Si6C in R3m, neutral Si-site vacancy (V_Si) (site 11 of 12), 42-atom supercell by r2SCAN meta-GGA => mean density of states in a window of roughly ±0.4 eV centred on E_F 0.133 states/eV per atom